Calculated properties

r2SCAN run on CdZn2Ge3As2P4 (I-42d) finished: bulk elastic modulus = 76 GPa
phonons at Γ and the response to a field (r2SCAN) run on Cd₂SnGeP₄ (No. 82) finished: AMSET input static dielectric constant ε0 = 13.4, effective PO phonon energy ħω_PO = 37 meV
Boltzmann equation in r2SCAN+U run on CuPtO2 (Pmna), temperature: 300 finished: mean fractional linewidth ⟨Γ/ω⟩ at T = 300 K from the r2SCAN+U phonon Boltzmann equation = 0.60 %, wave-like tunneling fraction of the lattice thermal conductivity at 300 K from the Boltzmann transport equation with r2SCAN+U = 0.00 %
strained cells' stresses (r2SCAN+rVV10) run on SrSn₄Te₅ (No. 79), temperature: 600, bands: hse06, carriers: holes, doping: 19 finished: longitudinal modulus M passed to AMSET = 68 GPa
r2SCAN run on GePoO4 (I41/a), (103) surface finished: valence band maximum below the vacuum level = 6.51 eV
r2SCAN run on orthorhombic BeSiN₂ (No. 33) finished: shear modulus G = 188 GPa, elastic modulus = 446 GPa
HSE06 run on BeS₂ (No. 205), wavelength: 589 finished: 589 nm refractive index calculated with the HSE06 hybrid functional = 2.88, birefringence at 589 nm from the HSE06 band structure = 0.000
r2SCAN run on Sc₃CoGa₂Al₉ (No. 123), (113) surface, no spin finished: surface energy per unit area = 1.52 J m-2